PBE0-D3(BJ)//ωB97X-D3(BJ) run on gas-phase dissociative ionization e⁻ + ScCl3(OMe2) → ScCl2(OMe2) + Cl⁺ + 2 e⁻ (remark: not checked against measurements) finished: thermochemical threshold energy at 0 K = 18.13 eV